Calculated properties

crystal & space group & method & atomic volume [Å3/atom] \\
\hline
MnV4O5 & P63/mmc & r²SCAN+U & 10.2 \\
ScHf(CN2)2N & C2 & r²SCAN+rVV10 & 12.1 \\
trigonal InThMo2N5 & P3, trigonal & DFT (r2SCAN) & 13.2 \\
Cu3Zn3In & P4/nmm & DFT (r2SCAN) & 14.3 \\